DFT results

* IrY₈Zn₂ (No. 2), neutral vacancy on the Zn sublattice (V_{Zn}), 33-atom cell, chemical potentials of the pure elements: HSE (remark: doubtful: it includes the strain energy of another functional's geometry) formation energy 1.45 eV
* Hf₃Mg₃Zr (No. 176), neutral vacancy on the Hf sublattice (V_{Hf}), 28-atom cell, chemical potentials of the pure elements: SCAN+rVV10 (remark: doubtful: it includes the strain energy of another functional's geometry) formation energy 1.94 eV
* MgNiIn5 (P4/mmm), neutral Mg vacancy, 28-atom cell, from the pure elements: GGA-PBEsol formation energy 0.26 eV
* Ge₄SiSn₃ (No. 8), neutral vacancy on the Sn sublattice (V_{Sn}) (site 1 of 6), 48-atom cell, chemical potentials of the pure elements: PET-OMat-S (machine-learned potential) (remark: doubtful: a label or description may not fit the structure that was computed) formation energy 1.68 eV
* Y3Fe2Ge7 (P2/m), neutral Fe vacancy, 24-atom cell, from the pure elements: HSE (remark: doubtful: it includes the strain energy of another functional's geometry) formation energy -0.60 eV
* Nb₃Rh₇ (No. 2), neutral Nb on the Rh site (Nb_{Rh}) (site 1 of 4), 30-atom host supercell, Nb-rich regime: PET-MAD-S 1.6 (machine-learned potential) formation energy 0.30 eV
* Au6AgIn2Sb (Cm), neutral Au vacancy (next to 1 Ag, 5 Au, 3 In and 1 Sb), 30-atom cell, from the pure elements: r²SCAN-L (remark: doubtful: it includes the strain energy of another functional's geometry) formation energy 0.05 eV
* CaCr2HfO6 (R3), neutral Ca vacancy, 40-atom cell, from the pure elements: r²SCAN+rVV10 (remark: doubtful: it includes the strain energy of another functional's geometry) formation energy 8.05 eV
* Ga₂GeMg₃O₈ (No. 8), neutral vacancy on the Ga sublattice (V_{Ga}) (site 1 of 2), 28-atom cell, chemical potentials of the pure elements: vdW-DF-cx (remark: doubtful: it includes the strain energy of another functional's geometry) formation energy 8.76 eV
* Ge₇Si₂Sn₃ (No. 5), neutral vacancy on the Ge sublattice (V_{Ge}) (site 4 of 6), 36-atom cell, chemical potentials of the pure elements: PET-OMAD-S (machine-learned potential) formation energy 0.80 eV
* Zr2Nb2CN (P4mm), neutral C-on-N antisite, 24-atom cell, from the pure elements: GGA-PBEsol formation energy 1.22 eV
* CaO₁₂Sn₄Sr₃ (No. 6), neutral vacancy on the O sublattice (V_{O}) (site 2 of 8), 40-atom cell, chemical potentials of the pure elements: r²SCAN formation energy 4.76 eV